Computed values

M06-2X gives BaSr$_2$Tl$_3$S$_3$Cl$_3$ (space group Cm) (-2% biaxial strain in the (001) plane) a calculated E$_{gap}$ of 5.47 eV.
vdW-DF gives LiBa$_2$AgBr$_6$ (space group R3) (remark: doubtful) an orientationally averaged effective hole mass (harmonic average) of 1.780 m_0.
r2SCAN predicts that PdAuNiSn (space group P3m1) has a cell volume per atom of 18.1 Å³ per atom.
PBEsol predicts that CsLiZnTe$_2$ (space group P3m1) (remark: doubtful) has an average high-frequency dielectric constant of 6.433 and a long-wavelength refractive index n$_∞$ averaged over polarisation directions of 2.536.